First-principles data

Crystal  Space group  Method  Remark  Excess enthalpy over a mechanical mixture of P3m1 Sn₂GeSi and P3m1 Sn₂GePb [meV/atom]
Sn₈Ge₄Pb₃Si  P3m1, #156  LDA  doubtful: it includes the strain energy of another functional's geometry  -4.216